First-principles data

compound	space group	case	functional	isomer shift (IS) at the Sn site relative to CaSnO3 or SnO2 [mm/s]	ΔE_Q(Sn) [mm/s]	V_zz at the Sn nucleus [×10²¹ V/m²]	EFG asymmetry parameter η at the Sn site
Ba2Au6SnSb	C2/m, monoclinic	Mössbauer hyperfine parameters of 119Sn	r²SCAN	1.84	0.61	-6.64	0.82
Ba2Sn2Bi	Cmmm, orthorhombic	Mössbauer hyperfine parameters of 119Sn	r²SCAN+rVV10	2.17	1.19	-14.4	0.02
SrNiSnAs	Cmcm, orthorhombic	Mössbauer hyperfine parameters of 119Sn	r²SCAN	1.79	1.18	-14.2	0.17
Ag2AlSnS4	I-4, tetragonal	Mössbauer hyperfine parameters of 119Sn	r²SCAN	2.94	0.21	-2.52	0.00
SnN2F2	Cm, monoclinic	Mössbauer hyperfine parameters of 119Sn	r²SCAN+rVV10	3.87	2.02	-22.4	0.73
K2Pu2SnS6	C2/m, monoclinic	Mössbauer hyperfine parameters of 119Sn	r²SCAN+rVV10	1.29	0.37	-4.43	0.32
SnVSbO6	P4_2nm, tetragonal	Mössbauer hyperfine parameters of 119Sn	r²SCAN	0.10	-0.49	5.80	0.30
CaPtInSn	Amm2, orthorhombic	Mössbauer hyperfine parameters of 119Sn	r²SCAN	1.83	-0.70	7.96	0.65